First-principles data

HSE06@PBE predicts that a sheet of W3S5Te in Cm (layer count 2) (remark: doubtful) has a valence band maximum below the vacuum level of 4.6 eV. DFT (LDA) gives the (100) surface of Te5Se in C2 (5.9 Å film) a valence band maximum below the vacuum level of 5.5 eV. DFT-PBE predicts that the (1 0 1) facet of defect stannite In2ZnSe4 (5.2 Å thick) has a valence band maximum below the vacuum level of 6.2 eV. DFT (LDA) gives the (010) surface of GaAlAs2 in Cm (6.0 Å film) a valence band maximum below the vacuum level of 5.4 eV. DFT-PBE gives the (11-20) facet of TaLi2SbO6 in R-3 (7.8 Å thick) a valence band maximum below the vacuum level of 7.2 eV. DFT-PBEsol gives the (1 0 0) facet of GaIn2As3 in I-4m2 (8.4 Å thick) a valence band maximum below the vacuum level of 4.9 eV. DFT-PBE gives the (0 1 0) facet of VTiO4 in Cmmm (6.6 Å thick) a valence band maximum below the vacuum level of 5.3 eV. HSEsol predicts that the (11-20) facet of Al2CTe in R3m (9.1 Å thick) has a valence band maximum below the vacuum level of 4.9 eV. PBE0@PBE gives a sheet of Sn2S3Se in Pmc21 (2 layers) (remark: doubtful) a valence band maximum below the vacuum level of 7.0 eV. DFT-PBEsol gives the (0 0 1) facet of pyrite-type RuS2 (5.6 Å thick) a valence band maximum below the vacuum level of 5.0 eV. DFT-PBEsol gives the (0 1 0) facet of SnSiO4 in P21/c (4.6 Å thick) a valence band maximum below the vacuum level of 8.1 eV. hybrid DFT (HSE06) gives the (11-20) facet of wurtzite SiGe (hydrogen-terminated film, 11.9 Å thick) a valence band maximum below the vacuum level of 4.9 eV.